Computed values

compound, symmetry, case, theory, remark, result
(101)-oriented alpha-cristobalite SiO2 with 4.9 Q3 Si-OH surface sites per nm², -, "band of the bend of OH bonded to Hf and Si (the lower in wavenumber of 2 such; one mode per cell) at the reacting site before the step Hf-O-H* + TiCl4 → Hf-O-TiCl3* + HCl (earlier: HfCl4 binds at O-H and loses Cl as HCl, then H2O replaces the grafted group's Cl with OH, releasing HCl (three times)), supercell cross-section 1.6 nm²", r²SCAN+rVV10, "such values missed their lab check in r2SCAN+rVV10; less sure, as it couples to atoms that were held", harmonic vibrational frequency 521 1/cm
"hydroxylated α-Al2O3(0001), with 15.3 bridging OH per nm²", -, "band of the Al-O stretch of O bonded to two Al and Hf (mixed with the bend of CH bonded to two C; one mode per cell) at the reacting site after the step O-H* + Hf(MeCp)2Me(OMe) → O-Hf(MeCp)2(OMe)* + CH4, 1.4 nm² cell", r²SCAN+rVV10, such values missed their lab check in r2SCAN+rVV10; the product may have lower forms, harmonic vibrational frequency 744 1/cm
p(2×2)-O on Ru(0001) at a quarter monolayer in hcp hollows, -, "band of the scissor of CH2 bonded to C and two Ru (mixed with the antisymmetric deformation of CH3 bonded to C; one mode per cell) at the reacting site after the step ZnEt2 → ZnEt* + Et*, supercell cross-section 1.0 nm²", r²SCAN+rVV10, such values missed their lab check in r2SCAN+rVV10; the product may have lower forms, harmonic vibrational frequency 1413 1/cm
H-terminated Si(100)-(2×1) (one H per dimer atom), -, "band of the symmetric stretch of H bonded to two B (the lower in wavenumber of 2 such; one mode per cell) at the reacting site after the step Si-H* + B2H6 → Si-B2H5* + H2, supercell cross-section 1.2 nm²", rev-vdW-DF2, the product may have lower forms, harmonic vibrational frequency 1946 1/cm
pristine Mo(110) slab, -, "band of the antisymmetric Mo-B stretch of B bonded to four Mo (mixed with the antisymmetric stretch of H bonded to B and Mo; one mode per cell) at the reacting site after the step BH3 → BH2* + H*, supercell cross-section 1.1 nm²", r²SCAN+rVV10, such values missed their lab check in r2SCAN+rVV10; the product may have lower forms, harmonic vibrational frequency 403 1/cm; ν̃_harm with H replaced by ²H 330 1/cm
monoclinic hafnia, -, "complex formed by Si incorporated on the Hf sublattice and Ti incorporated on the Hf sublattice, charge -1, C1 symmetry, local vibrational mode: the 2nd highest of 3, mainly a stretch of O-Si", DFT (r2SCAN), "its lab check passed, but had no case like this", harmonic frequency 878 1/cm; ω_harm (defect ²⁸Si → ³⁰Si) 873 1/cm; harmonic vibrational frequency with ¹⁸O substituted for ¹⁶O at an O site 1.65 Å from the defect Si atom 847 1/cm
pristine Cu(110) slab, -, "band of the symmetric C-H stretch of CH3 bonded to Si (3 modes per cell) at the reacting site after the step SiMe3(NMe2) → SiMe3* + NMe2*, supercell cross-section 1.1 nm²", r²SCAN+rVV10, such values missed their lab check in r2SCAN+rVV10; the product may have lower forms, intensity-weighted centroid of the harmonic frequencies 2979 1/cm; band position with Morse anharmonic correction 2849 1/cm; ν̃_harm with H replaced by ²H 2140 1/cm
4H-SiC, P63mc, "P on Si's site next to a vacancy of Si, 4H polytype, charge -1, Cs symmetry, local vibrational mode: the highest of 2, mainly a stretch of C-P", PBEsol at r²SCAN's lattice, -, harmonic frequency 1011 1/cm